DFT results

When CuIr (space group #123) is calculated with DFT (PBEsol), the density of states within about 0.2 eV of the Fermi level is 1.494 states/eV per atom, the mean Fermi velocity is 3.425 10⁵ m/s, the shear modulus (Hill average) is 82.11 GPa, the Young's modulus (Hill average) is 222.9 GPa, the elastic constant C11 is 405.1 GPa and the elastic constant C12 is 205.2 GPa.